Simulation summary

According to PBEsol, orthorhombic Ni2PdFe4Mn (space group Pmmm) has a lattice constant a of 3.694 Å, a lattice constant b of 5.047 Å, a lattice constant c of 5.064 Å, a density of 8.831 g/cm³ and a mean distance to the nearest neighbour of 2.466 Å.
At the r²SCAN level, rhombohedral VFeSc2O6 (space group R3) (remark: doubtful) shows a density of states within about 0.2 eV of the Fermi level of 0.653 states/eV per atom and a spin polarisation near the Fermi level of 22.65 %.
At the mBJ level, monoclinic Si5Ge3Sn2 (space group Cm) (-1.5% uniaxial strain parallel to [001]) shows a calculated band gap of 0.62 eV.
At the HSE06 level, cubic GaHf4S8 (space group F-43m) (remark: without LO-TO splitting) shows a highest zone-center phonon of 342 cm-1.
At the HISS level, monoclinic CdCr2C (space group Cm) (up-up-down spin configuration) (remark: doubtful) shows a volume of 14.3 Å³/atom.
According to r²SCANh, Al3Ga3S6TeSe2 (space group Cm) (+3% biaxial strain in the (001) plane) has a calculated smallest direct gap of 1.690 eV.
At the r²SCAN level, BeAg2SnS4 (space group I-42m) shows a volume of 21.1 Å³/atom.
According to HSE06, trigonal SnCdPbS3 (space group P3m1) has a volume of 23.8 Å³/atom.